Simulation summary

## high-temperature lanthanum borate, F_O center, Wyck. 4f, x/a = 0.34, y/b = 0.02, z/c = 0.67
hybrid DFT (HSE06) results
transition level (+1/-1) above E_v: 4.77 eV
transition level (+1/-1) below E_c: 1.48 eV

## Ag1 Bi1 Fe2 O8 (P1)
DFT (r2SCAN) results
total spin moment M_spin with spin–orbit coupling (SOC): 2.00 μB per formula unit

## Ge1 P3 Rb5 (Pnma), (001) surface, top layer Rb, then P, from the bulk band edges
hybrid DFT (HSE06) results
CBM depth below vacuum: 0.91 eV

## BaSr2F6 (I4/mmm), Li on Sr's site
hybrid DFT (HSE06) results
remark: further charges may be stable
acceptor ionization energy (0/-1): 1.38 eV
acceptor level (0/-1) below E_c: 7.28 eV

## EuPdH3 (Pm-3m)
DFT (r2SCAN) results
magnetization M: 1.39 μB/atom

## lanthanum oxyselenide (La2O2Se) (P-3m1), N_Se center
hybrid DFT (HSE06) results
donor level (+1/0) above E_v: 0.86 eV
donor ionization energy (+1/0): 2.52 eV
acceptor ionization energy (0/-1): 1.08 eV
acceptor level (0/-1) below E_c: 2.30 eV

## ZB gallium arsenide, Au_Ga center
r²SCAN with HSE06 band edges results
no. of unpaired e⁻ (charge -1): 1
no. of unpaired e⁻ (charge -2): 0.00

## Ir3Ge7 (Im-3m), (110) surface, ending in IrGe over Ge and, on the other side, ending in Ge over IrGe2
DFT (r2SCAN) results
average surface formation energy: 1.25 J/m2
half the trace of the mean surface stress tensor (tensile positive): 0.8 N/m

## PZT 50/50 (Pb2ZrTiO6) (P4mm), Nb_Zr center
hybrid DFT (HSE06) results
remark: further charges may be stable
donor level (+1/0) above E_v: 3.00 eV
donor ionization energy (+1/0): 0.48 eV

## Be2GeSiP4 (I-4), Si vacancy
r²SCAN with HSE06 band edges results
no. of unpaired e⁻ (charge +2): 0.00
no. of unpaired e⁻ (charge +1): 1
no. of unpaired e⁻ (charge 0): 0.00

## L12 Ni3Ge, (110) surface, top layer NiGe, then 2 Ni
DFT (r2SCAN) results
work function: 4.60 eV

## zincblende aluminum phosphide, V_P center, under the most favorable growth conditions for the defect
r²SCAN with HSE06 band edges results
formation energy E_f of the defect with charge +3 for a Fermi level at the top of the valence band: 0.56 eV
formation energy E_f of the defect with charge +2 for a Fermi level at the top of the valence band: 1.01 eV
formation energy E_f of the defect with charge +1 for a Fermi level at the top of the valence band: 1.46 eV
formation energy E_f of the defect with charge 0 for a Fermi level at the top of the valence band: 3.26 eV
formation energy E_f of the defect with charge -1 for a Fermi level at the top of the valence band: 5.19 eV
formation energy E_f of the defect with charge -2 for a Fermi level at the top of the valence band: 8.02 eV

## B2 ruthenium aluminide (Pm-3m), dilute Bi solute
DFT (r2SCAN) results
remark: it replaces Al; with a chemical potential of -1.42 eV for the replaced atom
impurity solution energy relative to its pure element: 1.61 eV

## PbTi2O6 (C2/m), Al on Ti's site
r²SCAN with HSE06 band edges results
no. of unpaired e⁻ (charge +2): 1
no. of unpaired e⁻ (charge +1): 0.00
no. of unpaired e⁻ (charge -1): 0.00

## Bi12 O20 Sn1 (I23), V_O center, crystallographic site 8c, frac. coords. [0.19, 0.19, 0.19]
r²SCAN with HSE06 band edges results
remark: further charges may be stable
FWHM at 300 K of the luminescence from hole capture by a centre of charge 0: 0.55 eV

## Y8Si11 (Imm2), (011) surface, ending in Si over Y
DFT (r2SCAN) results
work function: 3.61 eV